Calculated properties

At the DFT (PBEsol) level, SrMg2AuGa (I4mm) shows a c-axis resistivity–mean free path product of 12.39 10⁻¹⁶ Ω m². At the DFT (PBEsol) level, AuCu2In (I-4m2) shows a c-axis resistivity–mean free path product of 9.225 10⁻¹⁶ Ω m². According to r2SCAN meta-GGA, ZrNi2Si2 (I4/mmm) (-0.75% uniaxial strain along [001]) has a c-axis resistivity–mean free path product of 7.033 10⁻¹⁶ Ω m². At the DFT (PBEsol) level, Au2SbTe (P-6m2) shows a c-axis resistivity–mean free path product of 10.49 10⁻¹⁶ Ω m². According to DFT (PBEsol), Mg2B (R-3m) has a c-axis resistivity–mean free path product of 15.82 10⁻¹⁶ Ω m². According to r2SCAN meta-GGA, RuRh2Al3 (P4/mmm) (on the lattice of RuCo2Al3) has a c-axis resistivity–mean free path product of 18.51 10⁻¹⁶ Ω m². According to r2SCAN meta-GGA, Pd2Cu3In (P-62m) has a c-axis resistivity–mean free path product of 8.123 10⁻¹⁶ Ω m². According to r2SCAN meta-GGA, TiHf2Ga (P4/mmm) has a c-axis resistivity–mean free path product of 12.95 10⁻¹⁶ Ω m². At the DFT (PBEsol) level, MgLuNi2P2 (P-3m1) (cell parameters taken from MgLaNi2P2) shows a c-axis resistivity–mean free path product of 11.91 10⁻¹⁶ Ω m². According to DFT (PBEsol), LaSc2Si3 (P4/mmm) has a c-axis resistivity–mean free path product of 9.169 10⁻¹⁶ Ω m². At the r2SCAN meta-GGA level, CaPtGeSi2 (I4mm) shows a c-axis resistivity–mean free path product of 21.05 10⁻¹⁶ Ω m². According to DFT (PBEsol), Lu3Zn2Ga (P4/mmm) (cell parameters taken from Y3Zn2Ga) has a c-axis resistivity–mean free path product of 14.97 10⁻¹⁶ Ω m². According to DFT (PBEsol), Pd5Al (P4/mmm) has a c-axis resistivity–mean free path product of 11.09 10⁻¹⁶ Ω m². According to r2SCAN meta-GGA, Ca3Ag2 (P-3m1) has a c-axis resistivity–mean free path product of 15.85 10⁻¹⁶ Ω m². According to r2SCAN meta-GGA, ZrNiAl (P63/mmc) has a c-axis resistivity–mean free path product of 9.215 10⁻¹⁶ Ω m². According to DFT (PBEsol), V (Im-3m) (-1.5% uniaxial strain along [111]) has a c-axis resistivity–mean free path product of 3.379 10⁻¹⁶ Ω m², an energy relative to the unstrained structure of 0.536 meV atom⁻¹ and a uniaxial tensile stress (negative in compression) of -0.849 GPa. At the DFT (PBEsol) level, MoCo2B2 (I4/mmm) (cell parameters taken from NbCo2B2) shows a c-axis resistivity–mean free path product of 5.282 10⁻¹⁶ Ω m². At the r2SCAN meta-GGA level, CaLa3 (P-6m2) shows a c-axis resistivity–mean free path product of 24.45 10⁻¹⁶ Ω m². According to BEEF-vdW, Nb3Pd (P4/mmm) has a c-axis resistivity–mean free path product of 7.868 10⁻¹⁶ Ω m² and a total-energy difference E − E_Pm-3n of 40.23 meV atom⁻¹. According to r2SCAN meta-GGA, MgSc3Ru2 (P4/mmm) has a c-axis resistivity–mean free path product of 11.46 10⁻¹⁶ Ω m². According to r2SCAN meta-GGA, Pt4GaSi (P4/mmm) has a c-axis resistivity–mean free path product of 17.23 10⁻¹⁶ Ω m². At the r2SCAN meta-GGA level, Hf4Al (I4/m) shows a c-axis resistivity–mean free path product of 13.66 10⁻¹⁶ Ω m². At the r2SCAN meta-GGA level, Ta4GeSi (I422) (on the lattice of Hf4GeSi) shows a c-axis resistivity–mean free path product of 12.86 10⁻¹⁶ Ω m². According to r2SCAN meta-GGA, CaMgAu2Si (I-4m2) has a c-axis resistivity–mean free path product of 13.22 10⁻¹⁶ Ω m². At the r2SCAN meta-GGA level, LaNi2P2 (I4/mmm) (+2% biaxial strain parallel to (001)) shows a c-axis resistivity–mean free path product of 12.78 10⁻¹⁶ Ω m², an energy relative to the unstrained structure of 8.011 meV atom⁻¹ and a mean in-plane normal stress in the tension-positive convention of 4.233 GPa. According to r2SCAN meta-GGA, Cu2PtIn (I4/mmm) has a c-axis resistivity–mean free path product of 7.405 10⁻¹⁶ Ω m². At the r2SCAN meta-GGA level, Mg4AlSn (P4/mmm) shows a c-axis resistivity–mean free path product of 22.17 10⁻¹⁶ Ω m². According to r2SCAN meta-GGA, CaSc2In3 (P4/mmm) has a c-axis resistivity–mean free path product of 35.93 10⁻¹⁶ Ω m². At the r2SCAN meta-GGA level, LaRu2As2 (I4/mmm) shows a c-axis resistivity–mean free path product of 9.214 10⁻¹⁶ Ω m². According to DFT (PBEsol), TaAg2Al3 (P4mm) has a c-axis resistivity–mean free path product of 18.54 10⁻¹⁶ Ω m². At the r2SCAN meta-GGA level, Ni3In2Sb (P6/mmm) shows a c-axis resistivity–mean free path product of 7.700 10⁻¹⁶ Ω m². At the DFT (PBEsol) level, AlB2-type VB2 shows a c-axis resistivity–mean free path product of 6.304 10⁻¹⁶ Ω m².